{"compound": "Fm-3m TaN(100) on Pmn21 WTe2(001)", "method": "r2SCAN+rVV10", "separation work [J/m^2]": 1.18, "shortest film–substrate distance [Å]": 2.82, "work function difference (film minus the substrate) [eV]": -1.59}
{"compound": "P63/mmc MnSb(10-10) on Pnma GeS(001)", "method": "r2SCAN+rVV10", "remark": "this method failed a lab check: work of separation", "separation work [J/m^2]": 0.417}
{"compound": "Fm-3m Xe(100) on P4/mmm K2PtCl4(001)", "method": "r2SCAN+rVV10", "separation work [J/m^2]": 0.114, "shortest film–substrate distance [Å]": 3.60, "interfacial dipole energy [eV]": 0.261}
{"compound": "CaCN₂(011̄2) covered by GaAs(100)", "method": "r2SCAN+rVV10", "separation work [J/m^2]": 0.701, "shortest film–substrate distance [Å]": 2.11, "interfacial dipole energy [eV]": 1.49}